With PBEsol, we obtain for orthorhombic Ti₄MoSi₃ (space group Cmmm) (P = 2 GPa) a V/N of 14.3 Å3/atom.

With r²SCAN, we obtain for tetragonal Co₂HfSi₂ (space group I4/mmm) a near-Fermi-level density of states (DOS, window half-width ≈ 0.2 eV) of 0.428 states/eV per atom.

With RS-DDH, we obtain for hexagonal zinc selenide (ZnSe) (space group P6₃mc) (P63mc (form 1) before relaxation) a computed energy gap of 2.46 eV. Experimentally, ZnSe (F-43m) has a band gap of 2.69 eV (bulk, UV-Vis absorption).

Calculations on a two-dimensional structure of ordered PbSe₀.₅Te₀.₅ (in the Sn₂SeTe lattice) with r²SCAN yield a conduction-band effective mass of 0.19 m0.

Calculations on anti-CdI2-type Ti2O (space group P-3m1) (+0.5% uniaxial strain along [0001]) with GFN1-xTB (tight binding) yield a computed energy gap of 0.00 eV.

Calculations on tetragonal KNi₂S₂ (space group I4/mmm) with r²SCAN yield a near-Fermi-level density of states (DOS, window half-width ≈ 0.2 eV) of 1.127 states/eV per atom, an isotropic shear modulus μ (Hill approximation) of 22.19 GPa, a polycrystalline Young's modulus (Hill) of 57.39 GPa, an elastic constant C11 of 93.85 GPa, an elastic constant C12 of 16.72 GPa and an elastic constant C13 of 33.79 GPa.

With MACE-MPA-0 (machine-learned potential), we obtain for AgGa2PSe2 (space group I-4m2) (+1% biaxial strain in the (001) plane, other dimensions held) a strain energy E_s of 1.749 meV per atom and an average in-plane normal stress (+ tensile, − compressive) of 1.140 GPa.

With PBEsol, we obtain for hexagonal iron diboride (FeB₂) (space group P6/mmm) (in the AlB₂ lattice) a near-Fermi-level density of states (DOS, window half-width ≈ 0.2 eV) of 0.703 states/eV per atom, a mean magnitude of the group velocity on the Fermi surface of 3.008 10⁵ m/s, a spin polarization P close to the Fermi level of 0.25 % and a largest local spin magnetic moment μ_spin of 2.544 μ_B.

Calculations on orthorhombic Co₂Ir₆Ni (space group Fmmm) with PBEsol yield a V/N of 12.9 Å3/atom.

Calculations on Hf3ZrS8 (space group C2/m) with rev-vdW-DF2 yield a V/N of 22.9 Å3/atom.

With r²SCAN, we obtain for cubic TiFeCo₄ (space group F-43m) (remark: doubtful) a near-Fermi-level density of states (DOS, window half-width ≈ 0.2 eV) of 0.861 states/eV per atom, a spin polarization P close to the Fermi level of -46.39 % and a largest local spin magnetic moment μ_spin of 3.104 μ_B.

With evGW@r2SCAN, we obtain for hexagonal Cd₃S₂Se (space group P6₃mc) (P = 2 GPa) a photon energy at which the absorption coefficient reaches 10 μm⁻¹ of 3.671 eV, a reflectance R at λ = 589 nm of 18.12 %, a refractive index at 589 nm of 2.482, an imaginary refractive index (589 nm) of 0.011, a refractive index at 193 nm of 2.391 and an imaginary refractive index (193 nm) of 1.290.

With mTASK, we obtain for tetragonal cadmium silicon phosphide (CdSiP₂) (space group P-4m2) a computed minimum vertical band gap of 1.533 eV. Measurements on CdSiP2 (I-42d) find a smallest direct gap of 2.65 eV (298 K).

With r²SCAN, we obtain for trigonal K₂SrPbGe₂O₇ (space group P3) a formation energy of -1.99 eV per atom.

Calculations on hexagonal Ti₆Sn₂As (space group P-62m) with r²SCAN yield a ρ of 6.177 g/cm3, a mean distance to the closest neighbouring atom of 2.655 Å, a cell length a of 7.185 Å, a lattice parameter c of 3.604 Å and an avg. 1NN shell distance (Ti site) of 2.953 Å.

Calculations on monoclinic NbMo₄PtAl₂ (space group Pm) with r2SCAN+SOC yield a near-Fermi-level density of states (DOS, window half-width ≈ 0.2 eV) of 0.592 states/eV per atom.